| Compound | System | Functional | Remark | Result |
|---|---|---|---|---|
| Er-doped tetragonal (P42/nmc) ZrO2 with Er on 12.5% of cation sites and compensating vacancies on 3.12% of O sites | stress-free, Zr28Er4O62 SQS supercell, one configuration | HSE06 | not checked against measurements; 4f levels left out | theoretical bandgap energy (counting any defect levels) 5.58 eV |
| TiO2 (anatase, 8 f.u.) with Ti partially replaced by 2 Ga and 1 W | lowest-energy configuration found, relaxed to zero stress, space group Cm | DD-PBE0 on r²SCAN+rVV10 geometries | not checked against measurements | theoretical bandgap energy 3.80 eV |
| Sr-doped tetragonal (P42/nmc) Hf0.5Zr0.5O2 with Sr on 3.12% of cation sites and compensating vacancies on 1.56% of O sites | Zr16Hf15SrO63 SQS supercell, one configuration, matched to the polar phase's (111) plane at -1% biaxial strain, own lowest-energy orientation | PBEsol | not checked against measurements; the tetragonal cell is distorted, and is tetragonal only on average | theoretical bandgap energy (counting any defect levels) 3.86 eV |
| polar orthorhombic (Pca21) ZrO2 with Mg on 3.12% of the cation sites and compensating vacancies on 1.56% of the O sites | (111) film at +1% biaxial strain, one quasi-random Zr31MgO63 cell, uniform polarization reversal with oxygen crossing the cation planes, through Pbcm | HSE06 on r²SCAN+rVV10 geometries | - | theoretical bandgap energy (at the transition state) 4.91 eV |
| rock salt AlN with Ca on 8.33% of the cation sites and Hf on 8.33% of the cation sites | stress-free, one quasi-random Al40Ca4Hf4N48 cell | r²SCAN+rVV10 | the same calculation in HSE06 missed its lab check | theoretical bandgap energy (counting any defect levels) 2.66 eV |
| Sc/V co-doped tetragonal ZrO2 (P42/nmc) with 6.25% Sc and 6.25% V on the cation sites | stress-free, Zr28Sc2V2O64 SQS supercell, one configuration | PBEsol | not checked against measurements; the tetragonal cell is distorted, and is tetragonal only on average | theoretical bandgap energy (counting any defect levels) 2.53 eV |
| 180° (100) wall between ferroelectric domains of Pca21 orthorhombic ZrO2 | with the tetragonal pattern reversed and the polar layers in register, strained across the polar axis by 0% along a and -1.5% along b | r²SCAN+rVV10 | not checked against measurements | theoretical bandgap energy (of a single domain, on the supercell's k-mesh) 4.37 eV; theoretical bandgap energy (with the walls, on the supercell's k-mesh) 4.17 eV; valence-band edge shift with respect to the single domain 0.13 eV; conduction band edge relative to a single domain's -0.06 eV |
| Pca21-phase HfO2 with Ta on 12.5% and vacancies on 3.12% of the cation sites, the vacancies compensating the dopant charge | stress-free, Hf27Ta4O64 SQS supercell, one configuration | HSE06 on r²SCAN+rVV10 geometries | not checked against measurements | theoretical bandgap energy (counting any defect levels) 5.16 eV |
| polar orthorhombic (Pca21) Hf0.5Zr0.5O2 with Ca on 3.12% of the cation sites and compensating vacancies on 1.56% of the O sites | (111) film at -3% biaxial strain, one quasi-random Zr16Hf15CaO63 cell, uniform polarization reversal with oxygen crossing the cation planes, through Pbcm | HSE06 on r²SCAN+rVV10 geometries | - | theoretical bandgap energy (at the transition state) 4.92 eV |
| orthorhombic Pca2_1 ZrO2:Ge with Ge on 6.25% of cation sites and the dopants put into adjacent cation planes in turn, the planes normal to the polar phase's c axis | polar–spacer layer exchange pathway, uniform ferroelectric switching in a Zr30Ge2O64 supercell at zero stress | HSE06 on r²SCAN+rVV10 geometries | - | theoretical bandgap energy (at the transition state) 5.62 eV |
| parallel heterobilayer of SnSe2 on ZrSe2 with AbC BcA stacking | stacking listed bottom to top, anions in uppercase, layers strained to a common in-plane lattice constant | r²SCAN+rVV10 | not checked against measurements | theoretical bandgap energy 0.73 eV |
| perovskite BaTiO3 with 5 Hf for Ti in 8 formula units | one quasi-random cell, stress-free, space group Amm2 | HSE06 on r²SCAN+rVV10 geometries | not checked against measurements | theoretical bandgap energy 4.23 eV |
| tetragonal (P42/nmc) HfO2 with uncompensated O vacancies on 1.56% of the O sites | coherent with the polar phase's (001) plane at -2% biaxial strain, in its own energetically preferred orientation, Hf32O63 simulation cell | r²SCAN+rVV10 | not checked against measurements | theoretical bandgap energy (counting any defect levels) 1.97 eV |
| antipolar orthorhombic (Pbca) HfO2 with Sr on 3.12% of the cation sites and compensating vacancies on 1.56% of the O sites | clamped to the polar phase's (001) plane at -3% biaxial strain, in its own lowest orientation, one quasi-random Hf31SrO63 cell | r2SCAN | not checked against measurements | theoretical bandgap energy (counting any defect levels) 4.75 eV |
| Zn-doped zincblende Al0.75Sc0.25N (18.8% cation substitution) with charge-compensating vacancies on 6.25% of the N sites | stress-free, Al27Sc12Zn9N45 SQS supercell, one configuration | LDA | the same calculation in HSE06 missed its lab check | theoretical bandgap energy (counting any defect levels) 0.95 eV |
| wurtzite GaN doped with 8.33% B on the cation sites | (0001) thin film under 0% biaxial strain, one quasirandom Ga44B4N48 supercell | r2SCAN | the same calculation in HSE06 missed its lab check | theoretical bandgap energy (counting any defect levels) 2.58 eV |